Compound	Space group	System	Method	Remark	Result
B2 nickel monoaluminide	Pm-3m	-	LAK	not checked against measurements	ρ₀λ figure of merit in the constant-mean-free-path approximation 7.30 ×10⁻¹⁶ Ω m²
hydroxylated α-Al2O3(0001), with 15.3 bridging OH per nm²	-	Sn atom (bonded to 4 O, and to O of the surface) of intact adsorbed Sn(OMe)4, coverage 0.73 per nm²	r²SCAN ΔSCF on r²SCAN+rVV10 geometries	not checked against measurements	core-level Sn 3d5/2 binding-energy shift (relative to Sn bonded to 4 O in gaseous Sn(OMe)4) -1.42 eV; initial-state part of the Sn 3d5/2 shift (relative to Sn bonded to 4 O in gaseous Sn(OMe)4) -0.48 eV; final-state (screening) part of the Sn 3d5/2 shift (relative to Sn bonded to 4 O in gaseous Sn(OMe)4) -0.94 eV